When Ag2BeSeSnTe3 [P1, No. 1] is calculated with r²SCAN, the volume is 28.8 A^3/atom.

When CaCdCl2O2Pb [Cm, No. 8] is calculated with MACE-MPA-0+D3(BJ) (machine-learned potential), the formation energy is -1.88 eV per atom.

We ran r²SCAN on As2BaGeO8 [C2/m, No. 12] (under biaxial strain of -1% in the (001) plane) and found that its volume is 13.8 A^3/atom.

When Ba2CaO5Si [P-42m, No. 111] is calculated with PBEsol, the calculated energy band gap is 2.66 eV.

When barium copper oxide (Ba2Cu3O5) [Cmmm, No. 65] is calculated with HISS+SOC, the volume is 14.8 A^3/atom.

When intermetallic Li3Zn [Fm-3m, No. 225] is calculated with WC, the electronic DOS in a window of about ±0.2 eV centered on the Fermi energy is 0.460 states/eV per atom and the avg. Fermi velocity vF is 7.379 10⁵ m/s.

When copper cadmium iodide (Cu2CdI4) [I-42m, No. 121] is calculated with HSE06, the calculated direct band gap is 2.683 eV.

When GaGeSi6 [R3, No. 146] is calculated with OFR2, the electronic DOS in a window of about ±0.2 eV centered on the Fermi energy is 0.193 states/eV per atom.

We ran r²SCAN on C2MgO6Sr [R-3, No. 148] (under biaxial strain of +2% in the (0001) plane) and found that its volume is 11.7 A^3/atom.

We ran r²SCAN on elpasolite cesium silver bismuth bromide (under biaxial strain of +0.5% in the (001) plane) and found that its energy relative to the unstrained structure is 0.200 meV per atom and its average in-plane stress (tensile positive) is 0.213 GPa.

We ran PBEsol on rubidium sodium copper selenide (RbNa2CuSe2) [I4mm, No. 107] (remark: doubtful: the cell is unstable against strain in DFT) and found that its elastic stiffness constant C11 is 32.70 GPa, its elastic stiffness constant C12 is 8.62 GPa, its elastic stiffness constant C13 is 19.34 GPa, its elastic stiffness constant C33 is 48.43 GPa and its elastic stiffness constant C44 is -8.42 GPa.

We ran LAK on GeSe2Ta [P-6m2, No. 187] and found that its volume is 23.3 A^3/atom.